At the DFT-HSE06 level, Ca6SiGeO2 (Fm-3m, No. 225) (remark: doubtful: the cell and its end members may not have kept one structure) shows an energy of mixing from Ca3GeO and Ca3SiO in the Pm-3m structure of 0.075 meV/atom. At the SevenNet-0 (machine-learned potential) level, MoSi2C3 (Imm2) (remark: without LO-TO splitting) shows a top optical phonon of 666 cm⁻¹. At the r2SCAN+rVV10 level, rhombohedral Ni3C shows a volume of 9 Å³ per atom. According to DFT-r2SCAN, Sr2Lu2AgAuS6 (Amm2, No. 38) has a mean distance from Ag to its 4 nearest neighbours of 2.494 Å.